Computed values

1. gaseous Zr(NMe2)(OH)3, name: (dimethylamido)trihydroxozirconium: G0W0@ωB97X-D3(BJ)//ωB97X-D3(BJ) (remark: not checked against measurements) binding energy of occupied level 19 (counted from the highest, with levels of like energy grouped) 37.1 eV
2. gaseous Al(MeCp)Me, name: methyl(methylcyclopentadienyl)aluminium: G0W0@ωB97X-D3(BJ)//ωB97X-D3(BJ) (remark: not checked against measurements) binding energy of occupied level 19 (counted from the highest, with levels of like energy grouped) 24.1 eV, binding energy of occupied level 20 (counted from the highest, with levels of like energy grouped) 27.3 eV
3. gaseous TiCl4(thf), name: tetrachloro(tetrahydrofuran)titanium: G0W0@ωB97X-D3(BJ)//ωB97X-D3(BJ) (remark: not checked against measurements) binding energy of occupied level 19 (counted from the highest, with levels of like energy grouped) 20.7 eV, binding energy of occupied level 20 (counted from the highest, with levels of like energy grouped) 20.7 eV, binding energy of occupied level 21 (counted from the highest, with levels of like energy grouped) 24.4 eV, binding energy of occupied level 22 (counted from the highest, with levels of like energy grouped) 24.6 eV, binding energy of occupied level 23 (counted from the highest, with levels of like energy grouped) 24.9 eV, binding energy of occupied level 24 (counted from the highest, with levels of like energy grouped) 25.9 eV
4. gaseous WOCl4(PMe3), name: tetrachlorooxo(trimethylphosphine)tungsten: G0W0@ωB97X-D3(BJ)//ωB97X-D3(BJ) (remark: not checked against measurements) binding energy of occupied level 19 (counted from the highest, with levels of like energy grouped) 14.7 eV, binding energy of occupied level 20 (counted from the highest, with levels of like energy grouped) 15.1 eV, binding energy of occupied level 21 (counted from the highest, with levels of like energy grouped) 15.9 eV, binding energy of occupied level 22 (counted from the highest, with levels of like energy grouped) 16.4 eV, binding energy of occupied level 23 (counted from the highest, with levels of like energy grouped) 18.9 eV, binding energy of occupied level 24 (counted from the highest, with levels of like energy grouped) 23.4 eV
5. gaseous LaPhCl2, name: dichloro(phenyl)lanthanum: G0W0@ωB97X-D3(BJ)//ωB97X-D3(BJ) (remark: not checked against measurements) binding energy of occupied level 19 (counted from the highest, with levels of like energy grouped) 23.6 eV, binding energy of occupied level 20 (counted from the highest, with levels of like energy grouped) 23.7 eV, binding energy of occupied level 21 (counted from the highest, with levels of like energy grouped) 26.4 eV, binding energy of occupied level 22 (counted from the highest, with levels of like energy grouped) 26.8 eV, binding energy of occupied level 23 (counted from the highest, with levels of like energy grouped) 26.9 eV
6. gaseous GeCl2(OtBu), name: (tert-butoxo)dichlorogermanium: G0W0@ωB97X-D3(BJ)//ωB97X-D3(BJ) (remark: not checked against measurements) binding energy of occupied level 19 (counted from the highest, with levels of like energy grouped) 15.9 eV, binding energy of occupied level 20 (counted from the highest, with levels of like energy grouped) 16.2 eV, binding energy of occupied level 21 (counted from the highest, with levels of like energy grouped) 17.2 eV, binding energy of occupied level 22 (counted from the highest, with levels of like energy grouped) 19.4 eV, binding energy of occupied level 23 (counted from the highest, with levels of like energy grouped) 22.8 eV, binding energy of occupied level 24 (counted from the highest, with levels of like energy grouped) 24.9 eV
7. gaseous Cu(hfac), name: (hexafluoroacetylacetonato)copper: G0W0@ωB97X-D3(BJ)//ωB97X-D3(BJ) (remark: not checked against measurements) binding energy of occupied level 19 (counted from the highest, with levels of like energy grouped) 18.6 eV, binding energy of occupied level 20 (counted from the highest, with levels of like energy grouped) 20.4 eV, binding energy of occupied level 21 (counted from the highest, with levels of like energy grouped) 21.0 eV, binding energy of occupied level 22 (counted from the highest, with levels of like energy grouped) 22.1 eV, binding energy of occupied level 23 (counted from the highest, with levels of like energy grouped) 23.7 eV, binding energy of occupied level 24 (counted from the highest, with levels of like energy grouped) 24.6 eV
8. gaseous PtCl(CO)2, name: dicarbonylchloroplatinum: G0W0@ωB97X-D3(BJ)//ωB97X-D3(BJ) (remark: not checked against measurements) binding energy of occupied level 19 (counted from the highest, with levels of like energy grouped) 36.2 eV
9. gaseous NiCp, name: (cyclopentadienyl)nickel: G0W0@ωB97X-D3(BJ)//ωB97X-D3(BJ) (remark: not checked against measurements) binding energy of occupied level 19 (counted from the highest, with levels of like energy grouped) 17.2 eV, binding energy of occupied level 20 (counted from the highest, with levels of like energy grouped) 17.6 eV, binding energy of occupied level 21 (counted from the highest, with levels of like energy grouped) 22.1 eV, binding energy of occupied level 22 (counted from the highest, with levels of like energy grouped) 26.5 eV
10. gaseous NbF5(NMe3), name: pentafluoro(trimethylamine)niobium: G0W0@ωB97X-D3(BJ)//ωB97X-D3(BJ) (remark: not checked against measurements) binding energy of occupied level 19 (counted from the highest, with levels of like energy grouped) 30.0 eV, binding energy of occupied level 20 (counted from the highest, with levels of like energy grouped) 35.1 eV, binding energy of occupied level 21 (counted from the highest, with levels of like energy grouped) 36.1 eV
11. gaseous Ga(NEtMe)2, name: bis(ethylmethylamido)gallium: G0W0@ωB97X-D3(BJ)//ωB97X-D3(BJ) (remark: not checked against measurements) binding energy of occupied level 19 (counted from the highest, with levels of like energy grouped) 16.3 eV, binding energy of occupied level 20 (counted from the highest, with levels of like energy grouped) 19.1 eV, binding energy of occupied level 21 (counted from the highest, with levels of like energy grouped) 19.4 eV, binding energy of occupied level 22 (counted from the highest, with levels of like energy grouped) 21.4 eV, binding energy of occupied level 23 (counted from the highest, with levels of like energy grouped) 23.7 eV, binding energy of occupied level 24 (counted from the highest, with levels of like energy grouped) 23.9 eV
12. gaseous Si(NMe2)(OMe)2, name: (dimethylamido)dimethoxosilicon: G0W0@ωB97X-D3(BJ)//ωB97X-D3(BJ) (remark: not checked against measurements) binding energy of occupied level 19 (counted from the highest, with levels of like energy grouped) 20.6 eV, binding energy of occupied level 20 (counted from the highest, with levels of like energy grouped) 22.5 eV, binding energy of occupied level 21 (counted from the highest, with levels of like energy grouped) 23.0 eV, binding energy of occupied level 22 (counted from the highest, with levels of like energy grouped) 27.8 eV, binding energy of occupied level 23 (counted from the highest, with levels of like energy grouped) 30.8 eV, binding energy of occupied level 24 (counted from the highest, with levels of like energy grouped) 31.3 eV
13. gaseous InMe(OiPr), name: isopropoxo(methyl)indium: G0W0@ωB97X-D3(BJ)//ωB97X-D3(BJ) (remark: not checked against measurements) binding energy of occupied level 19 (counted from the highest, with levels of like energy grouped) 24.4 eV, binding energy of occupied level 20 (counted from the highest, with levels of like energy grouped) 29.3 eV
14. gaseous Mo(NtBu)2Me2, name: bis(tert-butylimido)dimethylmolybdenum: G0W0@ωB97X-D3(BJ)//ωB97X-D3(BJ) (remark: not checked against measurements) binding energy of occupied level 19 (counted from the highest, with levels of like energy grouped) 22.3 eV, binding energy of occupied level 20 (counted from the highest, with levels of like energy grouped) 22.6 eV, binding energy of occupied level 21 (counted from the highest, with levels of like energy grouped) 26.5 eV
15. gaseous RuCpH(CO)2, name: dicarbonyl(cyclopentadienyl)hydridoruthenium: G0W0@ωB97X-D3(BJ)//ωB97X-D3(BJ) (remark: not checked against measurements) binding energy of occupied level 19 (counted from the highest, with levels of like energy grouped) 27.6 eV, binding energy of occupied level 20 (counted from the highest, with levels of like energy grouped) 34.2 eV
16. gaseous SiPh(OMe)2, name: dimethoxo(phenyl)silicon: G0W0@ωB97X-D3(BJ)//ωB97X-D3(BJ) (remark: not checked against measurements) binding energy of occupied level 19 (counted from the highest, with levels of like energy grouped) 15.9 eV, binding energy of occupied level 20 (counted from the highest, with levels of like energy grouped) 16.4 eV, binding energy of occupied level 21 (counted from the highest, with levels of like energy grouped) 17.0 eV, binding energy of occupied level 22 (counted from the highest, with levels of like energy grouped) 17.8 eV, binding energy of occupied level 23 (counted from the highest, with levels of like energy grouped) 19.4 eV, binding energy of occupied level 24 (counted from the highest, with levels of like energy grouped) 22.6 eV